Simulation summary

Compound, System, Functional, Remark, Result
bare monoclinic HfO2(-111), "one impact of a neutral 50 eV Ne atom, incident along the normal, on a line that passes 0.80 Å from O 1.2 Å below the top and 1.59 Å from Hf 1.2 Å below the top, slab at 0 K, depths below the host's highest atom, negative above it", r2SCAN molecular dynamics, "one trajectory, not a mean", kinetic energy of the slab (at 0.6 fs) 0.00 eV; kinetic energy of the slab (at 3.6 fs) 0.00 eV; kinetic energy of the slab (at 6.5 fs) 0.00 eV; kinetic energy of the slab (at 9.5 fs) 0.02 eV; kinetic energy of the slab (at 12.7 fs) 1.37 eV; kinetic energy of the slab (at 14.1 fs) 4.95 eV
"Si(100)-(2×1), with one H on each dimer atom", "one impact of a neutral 25 eV H atom, incident along the normal, on a line that passes 1.92 Å from Si 1.2 Å below the top and 0.14 Å from Si 2.5 Å below the top, slab at 0 K, depths below the host's highest atom, negative above it", r2SCAN molecular dynamics, "the pseudopotentials make the closest collision's repulsion too low; one trajectory, not a mean", kinetic energy of the slab (at 5.6 fs) 0.01 eV; kinetic energy of the slab (at 6.4 fs) 0.62 eV; kinetic energy of the slab (at 9.3 fs) 3.14 eV; kinetic energy of the slab (at 12.2 fs) 2.87 eV; kinetic energy of the slab (at 15.2 fs) 3.72 eV; kinetic energy of the slab (at 18.3 fs) 2.76 eV
(0001) surface of β-Si3N4 bearing 6.0 F and 6.0 NH per nm², "one impact of a neutral 50 eV Ar atom, perpendicular incidence, target point 0.1 Å from the highest Si, line 0.93 Å from F lying 1.1 Å above the top and 0.10 Å from Si lying 0.1 Å below the top, substrate at 0 K, depth zero at the host's highest atom and negative above it", r2SCAN molecular dynamics, "one trajectory, not a mean", kinetic energy of the slab (at 151 fs) 12.74 eV; kinetic energy of the slab (at 231.6 fs) 10.02 eV
a-SiO2 with F (reconstructed), "one impact of a neutral 50 eV Ar atom, perpendicular incidence, impact site 0.1 Å from the centre of the largest hollow among the top atoms, path missing F (0.5 Å below the top) by 1.84 Å and O (1.2 Å below the top) by 1.56 Å, slab temperature 0 K, depth origin at the host's highest atom, increasing downward", r2SCAN molecular dynamics, "the total energy wasn't well conserved; one trajectory, not a mean; a learned potential made the glass", kinetic energy of the slab (at 539.3 fs) 9.59 eV